Simulation summary

| formula | symmetry | system | functional | remark | result |
|---|---|---|---|---|---|
| Sb2STe2 | P2/m, No. 10 | two-dimensional crystal, 1 ML | rev-vdW-DF2 | - | electron affinity 4.89 eV |
| Co2GaGe | Fm-3m, No. 225 | (110) face, 8.1 Å slab | DFT (PBEsol) | - | mean distance to the nearest neighbour 2.404 Å; distance between the film's outermost nuclei 6.531 Å; shortest distance between two atoms 2.351 Å |
| V3PtN | C2/m, No. 12 | (110) face, 10.6 Å slab | BEEF-vdW | - | work function 4.02 eV |
| ScFe2Al4 | I4/mmm, No. 139 | - | r2SCAN meta-GGA | - | lattice constant a 6.441 Å; lattice constant c 5.001 Å |
| VNiGa | P-6m2, No. 187 | (11-20) face, 4.1 Å slab | HSE03 | - | work function 4.68 eV |
| Zr2S3 | R-3, No. 148 | scandium-for-zirconium substitution (site 2 of 3), 1 out of 16 | HSE06 hybrid DFT | doubtful: it includes the strain energy of another functional's geometry | substitution energy -0.91 eV |
| In2SbTe | P4/mmm, No. 123 | - | r2SCAN+D4 | - | density of states within about 0.2 eV of the Fermi level 0.304 states/eV per atom; mean Fermi velocity 10.62 10⁵ m/s |
| Ag2CdSiS3Se | Cm, No. 8 | arsenic-for-selenium substitution, 1 out of 4 | r2SCAN+rVV10 | - | net spin moment of the cell 1 μB; largest spin moment on one atom 0.267 μB |
| CuSO3 | C2/m, No. 12 | neutral copper vacancy, 30 atoms per supercell | HSE03 | - | theoretical widest gap near the Fermi level 2.211 eV; theoretical gap between filled and empty levels 0.594 eV; net spin moment of the cell 1 μB; largest spin moment on one atom 0.732 μB |
| MgSc2MoO6 | R3, No. 146 | neutral oxygen self-interstitial, 40 atoms per supercell | HISS | - | theoretical gap between filled and empty levels 2.385 eV; net spin moment of the cell 6 μB; largest spin moment on one atom 1.252 μB |
| ordered TiTa0.75Nb0.25Te | I4mm, No. 107 | - | rev-vdW-DF2 | - | volume 21.0 Å³/atom |
| Sn2O3 | - | Bi substituting for Sn (6-fold site) in a sheet, 1 in 12 | MS-PBEl | - | net spin moment of the cell 1 μB; largest spin moment on one atom 0.196 μB |
| InSn2Se4 | I-42d, No. 122 | - | PET-MAD-S 1.6 (machine-learned potential) | without LO-TO splitting | top optical phonon 205 cm-1 |
| LaCoN3 | C2/m, No. 12 | neutral cobalt vacancy, 30 atoms per supercell | r2SCAN meta-GGA | - | net spin moment of the cell 1 μB; largest spin moment on one atom 1.256 μB |
| Li2US3 | C2/m, No. 12 | neutral lithium vacancy (site 2 of 3), 36 atoms per supercell | DFT (PBEsol) | - | net spin moment of the cell 11 μB; largest spin moment on one atom 1.686 μB |
| Au2Al | Fm-3m, No. 225 | (110) face, 12.7 Å slab | DFT (PBEsol) | - | work function 4.80 eV |